DFT results

crystal, symmetry, system, method, density of states within about 0.2 eV of the Fermi level [states/eV per atom]
Rh4Ni, I4/m, "(101) surface, 9.4 Å film", DFT-HSE06, 0.908
Pd₄W, #87, "(001) surface plane, film thickness 7.6 Å", DFT-HSE06, 0.580